Within HSE, an O monovacancy next to F at the O position in cubic Y2O3 in Ia-3 (charge 0, spin 1/2, about C1 symmetry, nucleus: Y with 5 O at 2.27 to 2.32 Å, 4.05 Å from the atom with the most spin) (remark: hardly checked against measurements for such a metal; the orbital term is left out, and may be large; the isotropic part lacks core polarization) is found to have a ⁸⁹Y isotropic hyperfine coupling constant of -41.8 MHz and a ⁸⁹Y dipolar hyperfine coupling constant T (A∥ = A_iso + 2T) of -2.40 MHz.